- Rb2B10O14(OH)4·H2O (P-1): DFT (r2SCAN) electron density of states mass 0.57 m_e, effective density of conduction states at 300 K 1.1e+19 per cm³, distance to the next conduction band 0.77 eV, hole mass 13 m_e, hole density of states mass 9.1 m_e, effective density of valence states at 300 K 6.8e+20 per cm³
- Rb3PuBr7 (Cm): r2SCAN+rVV10 electron density of states mass 17 m_e, effective density of conduction states at 300 K 1.7e+21 per cm³, distance to the next conduction band of its spin 0.31 eV, hole mass 20 m_e, hole density of states mass 15 m_e, effective density of valence states at 300 K 1.4e+21 per cm³
- BaSrAg2P2 (P-3m1): r2SCAN+rVV10 electron density of states mass 3.1 m_e, effective density of conduction states at 300 K 1.4e+20 per cm³, distance to the next conduction band 0.34 eV, hole mass 0.21 m_e, hole density of states mass 0.41 m_e, effective density of valence states at 300 K 6.6e+18 per cm³
- LiIn2GaF6 (Fm-3m): DFT (r2SCAN) electron density of states mass 1.2 m_e, effective density of conduction states at 300 K 3.2e+19 per cm³, distance to the next conduction band 1.21 eV, hole mass 1.7 m_e, hole density of states mass 3.8 m_e, effective density of valence states at 300 K 1.9e+20 per cm³
- RbTlGeSeS2 (C2/m): r2SCAN+rVV10 electron density of states mass 1.9 m_e, effective density of conduction states at 300 K 6.6e+19 per cm³, distance to the next conduction band 0.70 eV, hole mass 0.94 m_e, hole density of states mass 3.2 m_e, effective density of valence states at 300 K 1.4e+20 per cm³
- Cs2PtP2 (Cmcm): r2SCAN+rVV10 electron density of states mass 1.8 m_e, effective density of conduction states at 300 K 6.1e+19 per cm³, distance to the next conduction band 0.33 eV, hole mass 0.76 m_e, hole density of states mass 2.7 m_e, effective density of valence states at 300 K 1.1e+20 per cm³
- Ga2Se2S (Imm2): r2SCAN+rVV10 electron density of states mass 0.20 m_e, effective density of conduction states at 300 K 2.2e+18 per cm³, distance to the next conduction band 1.26 eV, hole mass 1.0 m_e, hole density of states mass 2.0 m_e, effective density of valence states at 300 K 6.9e+19 per cm³
- TlGeICl2 (Cm): r2SCAN+rVV10 electron density of states mass 0.69 m_e, effective density of conduction states at 300 K 1.4e+19 per cm³, distance to the next conduction band 0.70 eV, hole mass 0.14 m_e, hole density of states mass 0.17 m_e, effective density of valence states at 300 K 1.7e+18 per cm³
- RuAsP (Pmn21): DFT (r2SCAN) electron density of states mass 1.4 m_e, effective density of conduction states at 300 K 4.1e+19 per cm³, distance to the next conduction band 0.28 eV, hole mass 0.88 m_e, hole density of states mass 1.5 m_e, effective density of valence states at 300 K 4.7e+19 per cm³
- AgBiS2 (R-3m): DFT (r2SCAN) electron density of states mass 0.41 m_e, effective density of conduction states at 300 K 6.6e+18 per cm³, distance to the next conduction band 1.52 eV, hole mass 0.33 m_e, hole density of states mass 1.8 m_e, effective density of valence states at 300 K 5.8e+19 per cm³
- BaV(AsO4)2 (C2/m): r2SCAN+U electron density of states mass 9.2 m_e, effective density of conduction states at 300 K 7e+20 per cm³, distance to the next conduction band of its spin 0.05 eV, hole mass 5.0 m_e, hole density of states mass 4.4 m_e, effective density of valence states at 300 K 2.3e+20 per cm³
- Rb2HgGeO4 (I-4): DFT (r2SCAN) electron density of states mass 0.43 m_e, effective density of conduction states at 300 K 7.1e+18 per cm³, distance to the next conduction band 4.09 eV, hole mass 9.1 m_e, hole density of states mass 18 m_e, effective density of valence states at 300 K 1.9e+21 per cm³
- Pb2ZnPuO8 (C2/m): DFT (r2SCAN) electron density of states mass 5.8 m_e, effective density of conduction states at 300 K 3.5e+20 per cm³, distance to the next conduction band of its spin 0.01 eV, hole mass 2.9 m_e, hole density of states mass 4.4 m_e, effective density of valence states at 300 K 2.3e+20 per cm³
- BaTe3 (barium tritelluride) (P-421m): r2SCAN+rVV10 electron density of states mass 0.82 m_e, effective density of conduction states at 300 K 1.9e+19 per cm³, distance to the next conduction band 0.35 eV, hole mass 1.3 m_e, hole density of states mass 5.5 m_e, effective density of valence states at 300 K 3.2e+20 per cm³
- Ba2InSbTe5 (Cmc21): r2SCAN+rVV10 electron density of states mass 0.24 m_e, effective density of conduction states at 300 K 2.9e+18 per cm³, distance to the next conduction band 0.24 eV, hole mass 0.49 m_e, hole density of states mass 1.1 m_e, effective density of valence states at 300 K 2.9e+19 per cm³
- C5H14AsF3O2P2 (P-1): r2SCAN+rVV10 electron density of states mass 4.5 m_e, effective density of conduction states at 300 K 2.4e+20 per cm³, distance to the next conduction band 0.03 eV, hole mass 4.1 m_e, hole density of states mass 7.3 m_e, effective density of valence states at 300 K 4.9e+20 per cm³